Calculated properties

Formula, Case, Functional, Remark, Result
gas-phase reaction Al(CH3CH(CH2)CH3)2Cp → Al(CH3CH(CH2)CH3)(CH3CHCH2)Cp + CH3, -, ωB97M-V//PBE0-D3(BJ), not checked against measurements, molar enthalpy of reaction at 298 K 337.0 kJ/mol
the gas-phase reaction HfBr3 → HfBr2 + Br, -, rev-vdW-DF2//PBE0-D3(BJ), not checked against measurements, molar enthalpy of reaction at 298 K 434.6 kJ/mol
the gas-phase reaction InEt2(hmds) + HF → InEt2F + SiMe3(NHSiMe3), hmds: bis(trimethylsilyl)amido, CCSD(T)//PBE0-D3(BJ), not checked against measurements, "reaction enthalpy change, ΔH_rxn (298 K) -34.3 kJ/mol"
gas-phase reaction Zn(C2H5)(dmap) → ZnH(C2H5) + CH3N(CH3)CH2C(CH3)O, dmap: 1-dimethylamino-2-propoxide, PBE0-D3(BJ), not checked against measurements, "molar enthalpy of reaction at 298 K 150.9 kJ/mol; ΔS_rxn (298 K, 1 bar) 196 J/(mol K)"
gas-phase reaction ZnEt2 + H2O → ZnEt(OH) + C2H6, -, ωB97M-V//PBE0-D3(BJ), not checked against measurements, "reaction enthalpy change, ΔH_rxn (298 K) -75.8 kJ/mol; Gibbs free energy change of the reaction at 298 K and 1 bar -78 kJ/mol; Gibbs free energy change of the reaction at 500 K and 1 bar -79 kJ/mol; Gibbs free energy change of the reaction at 700 K and 1 bar -81 kJ/mol"
the gas-phase reaction SiMe3Cl + HF → SiMe3F + HCl, -, ωB97M-V//PBE0-D3(BJ), -, "reaction enthalpy change, ΔH_rxn (298 K) -39.3 kJ/mol; Gibbs free energy change of the reaction at 298 K and 1 bar -40 kJ/mol; Gibbs free energy change of the reaction at 500 K and 1 bar -41 kJ/mol; Gibbs free energy change of the reaction at 700 K and 1 bar -41 kJ/mol"
gas-phase reaction CoF2 → CoF + F, -, ωB97M-V//PBE0-D3(BJ), spin-contaminated, molar enthalpy of reaction at 298 K 519.8 kJ/mol
the gas-phase abstraction SiH3N(CH3)2 + OH → SiH2N(CH3)2 + H2O, -, r2SCAN-D4//ωB97X-D3(BJ), -, enthalpy change from reactants to products at 298 K -125.7 kJ/mol
vapor-phase conversion of ScCl3 and AlI3 into ScCl2I and AlClI2 by exchange of ligands, -, r2SCAN-D4//ωB97X-D3(BJ), not checked against measurements, enthalpy change from reactants to products at 298 K -0.5 kJ/mol
gas-phase reaction cyclo[CH2CH2CH2CH2CHCH] → cyclo[CH2CH2CHCH2CHCH] + H, -, rev-vdW-DF2//PBE0-D3(BJ), not checked against measurements, molar enthalpy of reaction at 298 K 404.4 kJ/mol
protolytic elimination of HCl from MoOCl4 + N2H4 to form MoO(NH2NH)Cl3 in the gas phase, -, CCSD(T)//ωB97X-D3(BJ), the same calculation in ωB97M-V missed its lab check on transition metals' reaction enthalpies, enthalpy change from reactants to products at 298 K -67.1 kJ/mol
gas-phase reaction NbEt5 + H2O → NbEt4(OH) + C2H6, -, ωB97M-V//PBE0-D3(BJ), not checked against measurements, "reaction enthalpy change, ΔH_rxn (298 K) -158.3 kJ/mol; Gibbs free energy change of the reaction at 298 K and 1 bar -168 kJ/mol; Gibbs free energy change of the reaction at 500 K and 1 bar -173 kJ/mol; Gibbs free energy change of the reaction at 700 K and 1 bar -176 kJ/mol"
vapor-phase conversion of GaF3 and Al(CH3)3 into Ga(CH3)F2 and Al(CH3)2F by exchange of ligands, -, PW6B95-D3(BJ)//ωB97X-D3(BJ), not checked against measurements, enthalpy change from reactants to products at 298 K -145.5 kJ/mol
the gas-phase reaction Al(CH3CH(CH2)CH3)2(acac) → Al(CH3CH(CH2)CH3)(acac) + CH3CH(CH2)CH3, acac: acetylacetonate, r2SCAN+rVV10//PBE0-D3(BJ), not checked against measurements, molar enthalpy of reaction at 298 K 287.1 kJ/mol
gas-phase ligand exchange WH2Cp2 + Al(CH3)3 → WH2(CH3)Cp + Al(CH3)2Cp, -, PBE0-D3(BJ)//ωB97X-D3(BJ), not checked against measurements, enthalpy change from reactants to products at 298 K 223.6 kJ/mol
gas-phase reaction Al(C2H5)2(EtCp) → Al(C2H5)(EtCp) + C2H5, -, PBE0-D3(BJ), not checked against measurements, "molar enthalpy of reaction at 298 K 285.8 kJ/mol; ΔS_rxn (298 K, 1 bar) 200 J/(mol K)"
gas-phase reaction Ir(acac)3 + NH3 → Ir(NH2)(acac)2 + Hacac, acac: acetylacetonato, ωB97M-V//PBE0-D3(BJ), not checked against measurements, "reaction enthalpy change, ΔH_rxn (298 K) 140.4 kJ/mol; Gibbs free energy change of the reaction at 298 K and 1 bar 120 kJ/mol; Gibbs free energy change of the reaction at 500 K and 1 bar 105 kJ/mol; Gibbs free energy change of the reaction at 700 K and 1 bar 89 kJ/mol"
gas-phase reaction Al(CH3)Br2 → Al(CH3)Br + Br, -, r2SCAN+rVV10//PBE0-D3(BJ), not checked against measurements, molar enthalpy of reaction at 298 K 418.9 kJ/mol
the gas-phase abstraction WF6 + H → WF5 + HF, -, CCSD(T)//ωB97X-D3(BJ), the same calculation in ωB97M-V missed its lab check on transition metals' reaction enthalpies; strong spin-orbit coupling is left out, enthalpy change from reactants to products at 298 K -70.3 kJ/mol
the gas-phase reaction Si(NMe2)4 + H2S → Si(NMe2)3(SH) + HNMe2, -, ωB97M-V//PBE0-D3(BJ), not checked against measurements, "reaction enthalpy change, ΔH_rxn (298 K) 7.0 kJ/mol; Gibbs free energy change of the reaction at 298 K and 1 bar -5 kJ/mol; Gibbs free energy change of the reaction at 500 K and 1 bar -13 kJ/mol; Gibbs free energy change of the reaction at 700 K and 1 bar -22 kJ/mol"
vapor-phase conversion of Ga(C2H5)3 and BH3 into GaH(C2H5)2 and BH2CH2CH3 by exchange of ligands, -, ωB97M-V//ωB97X-D3(BJ), not checked against measurements, enthalpy change from reactants to products at 298 K -31.1 kJ/mol; Gibbs free energy change for the reaction at 100 °C and 1 bar -45.9 kJ/mol; Gibbs free energy change for the reaction at 200 °C and 1 bar -50.5 kJ/mol; Gibbs free energy change for the reaction at 300 °C and 1 bar -55.2 kJ/mol; Gibbs free energy change for the reaction at 400 °C and 1 bar -60.0 kJ/mol
gas-phase reaction CH3NCHC(CH2)OH → CH2NCHC(CH2)OH + H, -, r2SCAN+rVV10//PBE0-D3(BJ), not checked against measurements, molar enthalpy of reaction at 298 K 323.5 kJ/mol
gas-phase reaction Al(CH3CH(CH3)O)I2 → Al(CH3CHO)I2 + CH3, -, PBE0-D3(BJ), not checked against measurements, "molar enthalpy of reaction at 298 K 349.3 kJ/mol; ΔS_rxn (298 K, 1 bar) 175 J/(mol K)"
the gas-phase reaction Al(acac)3 + NH3 → Al(NH2)(acac)2 + Hacac, acac: acetylacetonato, ωB97M-V//PBE0-D3(BJ), not checked against measurements, "reaction enthalpy change, ΔH_rxn (298 K) 134.3 kJ/mol; Gibbs free energy change of the reaction at 298 K and 1 bar 114 kJ/mol; Gibbs free energy change of the reaction at 500 K and 1 bar 99 kJ/mol; Gibbs free energy change of the reaction at 700 K and 1 bar 83 kJ/mol"
vapor-phase conversion of MoF6 and AlH3 into MoHF5 and AlH2F by exchange of ligands, -, ωB97M-V//ωB97X-D3(BJ), not checked against measurements, enthalpy change from reactants to products at 298 K -76.1 kJ/mol; Gibbs free energy change for the reaction at 100 °C and 1 bar -89.5 kJ/mol; Gibbs free energy change for the reaction at 200 °C and 1 bar -93.0 kJ/mol; Gibbs free energy change for the reaction at 300 °C and 1 bar -96.3 kJ/mol; Gibbs free energy change for the reaction at 400 °C and 1 bar -99.6 kJ/mol
gas-phase reaction GaH2Et → GaH + C2H6, -, ωB97M-V//PBE0-D3(BJ), not checked against measurements, "reaction enthalpy change, ΔH_rxn (298 K) 37.4 kJ/mol; Gibbs free energy change of the reaction at 298 K and 1 bar 3 kJ/mol; Gibbs free energy change of the reaction at 500 K and 1 bar -20 kJ/mol; Gibbs free energy change of the reaction at 700 K and 1 bar -42 kJ/mol"
gas-phase reaction Ir(C5Me5)(chd) + NH3 → Ir(NH2)(chd) + C5Me5H, "chd: 1,3-cyclohexadiene", ωB97M-V//PBE0-D3(BJ), not checked against measurements, "reaction enthalpy change, ΔH_rxn (298 K) 212.1 kJ/mol; Gibbs free energy change of the reaction at 298 K and 1 bar 196 kJ/mol; Gibbs free energy change of the reaction at 500 K and 1 bar 184 kJ/mol; Gibbs free energy change of the reaction at 700 K and 1 bar 173 kJ/mol"
the gas-phase reaction CH3CH(CH3)NH2 → CH3CHNH2 + CH3, -, r2SCAN-D4//PBE0-D3(BJ), -, molar enthalpy of reaction at 298 K 307.8 kJ/mol
gas-phase reaction AlH3 + H2O → AlH2(OH) + H2, -, CCSD(T)//PBE0-D3(BJ), not checked against measurements, "reaction enthalpy change, ΔH_rxn (298 K) -130.4 kJ/mol"
gas-phase reaction Mo(cyclo[CH2CHCHCHCHCHCH])(CO)2 + Si(OH)2(OSiH3)2 → MoH(cyclo[CH2CHCHCHCHCHCH])(OSi(OH)(OSiH3)2)(CO)2, second reactant: a molecular model of a geminal silanol; surface modeled: silica, PBE0-D3(BJ)//ωB97X-D3(BJ), not checked against measurements, enthalpy change from reactants to products at 298 K -84.2 kJ/mol
gas-phase reaction Hf(NMe2)3(OtBu) → Hf(NMe2)3(OH) + Me2C=CH2, -, CCSD(T)//PBE0-D3(BJ), not checked against measurements, "reaction enthalpy change, ΔH_rxn (298 K) 74.7 kJ/mol"
gas-phase reaction cyclo[C(CH2CH3)CH2CH2CHCHCH] → cyclo[C(CH2)CH2CH2CHCHCH] + CH3, -, r2SCAN+rVV10//PBE0-D3(BJ), -, molar enthalpy of reaction at 298 K 244.7 kJ/mol